DFT results

LDA on r2SCAN+rVV10 geometries gives a freestanding HfO$_{2}$ membrane with (010) faces and 6 cation layers, derived from the polar oIII polymorph (Pca2_1) (polar axis c, with 2 H2O taken up on each face per 26 Å² cell) (remark: not checked against measurements) an energy relative to the bulk monoclinic (P21/c) phase and free H2O at 0 K of -87.2 meV per cation and an energy of the crystal that it was cut from relative to the bulk monoclinic (P21/c) phase of 48.6 meV per cation.
one-shot HSE06 on r2SCAN+rVV10 orbitals and geometries predicts that a free-standing (111) film of 5 cation layers cut from monoclinic (P21/c) ZrO2 (with 5 H2O taken up on each face per 49 Å² cell) (remark: not checked against measurements) has an energy relative to the bulk monoclinic (P21/c) phase and free H2O at 0 K of -89.4 meV per cation.